Computed values

We ran r²SCAN on Ru3Zr2Si4 (space group C2/c, monoclinic) and found that its calculated density is 7.44 g cm⁻³, its formation energy ΔE_cp relative to the most competing phases is -58 meV per atom, its cohesive energy per atom is 6.35 eV/atom and its D(E_F) is 0.31 per eV per atom. We ran r2SCAN+U+rVV10 on Ga2Mn3O8 (space group C2/m, monoclinic) and found that its calculated density is 5.15 g cm⁻³ and its formation energy ΔE_cp relative to the most competing phases is 20 meV per atom. We ran r²SCAN on Pb2(PO4)I (space group P21/c) and found that its calculated density is 6.52 g cm⁻³, its formation energy ΔE_cp relative to the most competing phases is -16 meV per atom and its cohesive energy per atom is 4.55 eV/atom. When LaRu4B4 (space group P42/n) is calculated with r²SCAN, the calculated density is 8.54 g cm⁻³, the formation energy ΔE_cp relative to the most competing phases is 10 meV per atom, the cohesive energy per atom is 6.51 eV/atom and the D(E_F) is 0.72 per eV per atom. We ran r²SCAN on Hf2ZrInN (space group Cmcm) and found that its calculated density is 10.70 g cm⁻³, its formation energy ΔE_cp relative to the most competing phases is 2 meV per atom, its cohesive energy per atom is 6.15 eV/atom and its D(E_F) is 0.47 per eV per atom. When Sr2BaBr6 (space group P-31m, trigonal) is calculated with r2SCAN+rVV10, the calculated density is 3.72 g cm⁻³, the formation energy ΔE_cp relative to the most competing phases is 84 meV per atom and the cohesive energy per atom is 4.05 eV/atom. We ran r²SCAN on Sr2NiMoO6 (space group I4/m) and found that its calculated density is 5.84 g cm⁻³ and its formation energy ΔE_cp relative to the most competing phases is -27 meV per atom. We ran r²SCAN on Y4BBr5 (space group C2/m, monoclinic) and found that its calculated density is 4.63 g cm⁻³, its formation energy ΔE_cp relative to the most competing phases is 1 meV per atom, its cohesive energy per atom is 4.58 eV/atom and its D(E_F) is 0.39 per eV per atom.